r2SCAN+rVV10 run on atomic Cl adsorbed on α-cristobalite SiO2(101) with 4.9 Si-H per nm², coverage 0.61 per nm² (remark: at best metastable, as a reacted form is lower in r2SCAN+rVV10) finished: energy cost of deforming the surface to its adsorbed geometry = 0.48 eV, interaction energy of adsorbate and substrate frozen in their adsorbed geometries = -1.09 eV, nonlocal dispersion contribution to the adsorption energy = -0.08 eV, ΔZPE of adsorption = 0.02 eV, maximum adsorbate vibrational wavenumber (harmonic approximation) = 150 cm^-1
r2SCAN ΔSCF run on wurtzite GaN (space group P63mc), interstitial H, charge -1, atom: Ga with 1 H at 1.82 Å and 4 N at 1.97 to 2.03 Å, 1.8 Å from the defect (remark: such values missed their lab check, which had only other elements) finished: change in gallium 2p binding energy from its perfect-crystal value = -0.73 eV, initial-state component of the gallium 2p XPS chemical shift, referenced to the defect-free host = -0.69 eV, final-state term of the Ga 2p CLS (referenced to the defect-free bulk) = -0.04 eV
PBEsol ΔSCF on r2SCAN+rVV10 geometries run on CoSi2(111) (bare, Si-Co-Si termination), surface Co atom (bonded to H and 7 Si; 0.5 Å below the adsorbate-free surface's top heavy atom) beside reacted SiH3(NEt2) (split into C4H12NSi (on Co and Si) and H (on Co and Si)), coverage = 0.91/nm2 (remark: its lab check passed, but had no case like this; other products may be lower) finished: Co 2p3/2 binding energy shift relative to the substrate peak = -0.08 eV
RPBE//rev-vdW-DF2 run on atomic O adsorbed on Si-terminated tetragonal MoSi2(112) precovered with 12.1 O per nm², simulation cell of 1.24 nm² in the surface plane (remark: the same calculation in rev-vdW-DF2 missed its lab check on clean surfaces; the surface itself rearranges; the layer rearranges into a higher form than its reference, and a lower one may exist; the layer has a lower arrangement that the search missed; may include a further rebuilding of the surface) finished: formation energy referenced to gas-phase H2O and H2 = -0.31 eV, change in adsorbate binding energy from the clean surface (positive = weakened, negative = strengthened) = 0.15 eV